Simulation summary

compound & space group & case & method & remark & result & observed \\
\hline
triclinic Co4 Cr5 O19 & P-1, No. 2 & - & r²SCAN+U+rVV10 & - & formation energy -1.42 eV per atom & - \\
alpha-NiMoO4 & C2/m, No. 12 & - & r²SCAN+U+rVV10 & - & density 4.97 g/cm³; energy above competing phases 24 meV/atom & - \\
triclinic As4 Ge2 Sr3 & P-1, No. 2 & - & PBEsol & - & magnetic moment 0.00 μB per atom & - \\
orthorhombic Al4 Fe3 N5 (131) surface & C222, No. 21 & - & r2SCAN & - & surface energy 2.12 J/m² & - \\
AcTaO4 & Cmc21 & - & DD-r²SCANH with spin-orbit coupling & - & calculated band gap 5.51 eV & - \\
hexagonal Br1 Cu1 Mo1 S1 & P6_3/m, No. 176 & - & r2SCAN & - & formation energy -0.49 eV per atom & - \\
Ni2GeSi & Pmc21 & - & r2SCAN & - & formation energy -0.35 eV per atom & - \\
hexagonal B1 Ba3 O3 Sb1 & P6_3/mmc, No. 194 & - & a fit to the RPA's screening (on r²SCAN's bands) & - & inverse range of the screening 1.21 Å⁻¹ & - \\
orthorhombic As4 Ba4 O3 Zn5 & Pmna, No. 53 & - & HSE06 & - & calculated band gap 0.90 eV & - \\
monoclinic Fe3 O8 Rh1 Zn2 & Cm, No. 8 & - & r²SCAN+U & - & largest atomic moment 3.96 μB; magnetisation 0.39 T; lead of parallel spins over the best other order -114 meV per magnetic atom & - \\
monoclinic Fe & P2/m, No. 10 & - & r2SCAN & - & magnetic moment 2.68 μB per atom & Fe (Im-3m): saturation moment per atom = 2.216 μB (extrapolated to 0 K) \\
SrAlTaO5 & C2/c & (100) surface, against: GaN & HSE06, as a correction to r²SCAN & about 0.5 eV less on a face of like energy & ionisation energy by HSE06 7.66 eV; electron affinity by HSE06 2.10 eV & - \\
tetragonal Cr2 Pt2 Rh1 & I4/mmm, No. 139 & - & r2SCAN & - & calculated band gap 0.00 eV & - \\
orthorhombic Cr1 Cs2 O4 (130) surface & Cmc2_1, No. 36 & non-spin-polarized & r2SCAN & - & ionization energy 5.97 eV & - \\
orthorhombic Cs2 Te1 & Pnma, No. 62 & - & HSE06+D3 & - & volume 45.9 Å³ per atom & - \\
BaNd2Ir2H12Te & P-3m1 & - & r2SCAN & - & shear modulus 31 GPa; Young's modulus 78 GPa & - \\
tetragonal In1 Zr8 & I4/mmm, No. 139 & - & r2SCAN & - & formation energy -0.10 eV per atom & - \\
monoclinic Cu1 Pt2 & C2/m, No. 12 & - & r²SCAN+rVV10 & - & density 17.90 g/cm³; energy above competing phases 14 meV/atom; cohesive energy 5.59 eV/atom; states at Fermi level 0.71 per eV per atom & - \\
tetragonal Ba2 Nb1 O4 & I4/mmm, No. 139 & - & r²SCAN+rVV10 & - & volume 15.9 Å³ per atom & - \\
α-VTeO4 & P2_1/c, No. 14 & - & r²SCAN+D4 & - & bulk modulus 44 GPa & - \\
monoclinic Hf1 O6 Zr2 & P2_1/c, No. 14 & V(O) & the study of a defect (r²SCAN, against HSE06's band edges) & - & mid-gap formation energy of an O vacancy at the oxygen-poor limit -1.13 eV & - \\
orthorhombic Mn2 Te4 Ti1 & Pnma, No. 62 & - & r2SCAN & the magnetic order is undecided & largest atomic moment 4.27 μB; magnetisation 0.00 T; size of the spin polarisation at Fermi level 0.00 %; lead of parallel spins over the best other order -15 meV per magnetic atom & - \\
hexagonal Mn1 P1 Rh1 & P-62m, No. 189 & - & r2SCAN & - & formation energy -0.74 eV per atom & - \\
tetragonal B1 Mn3 (100) surface & P4_2/n, No. 86 & - & r2SCAN & - & surface energy 2.29 J/m² & - \\